Simulation summary

Calculations on HfNiZn11 (C2/m) with r²SCAN yield a Hf 5d projected DOS at the Fermi level (states/eV per Hf atom) of 0.96, a Ni 3d projected DOS at the Fermi level (states/eV per Ni atom) of 0.56 and a Zn 3d projected DOS at the Fermi level (states/eV per Zn atom) of 0.008.

With r²SCAN, we obtain for Zn4MnSe4S (Imm2) a zinc 3d occupation number per atom of 10, a Zn 3d-band center vs. VBM (occupied states) of -6.43 eV, a manganese 3d occupation number per atom of 5.3, a Mn 3d-band center vs. VBM (occupied states) of -2.49 eV, a selenium 4p occupation number per atom of 5.2 and a Se 4p-band center vs. VBM (occupied states) of -2.49 eV.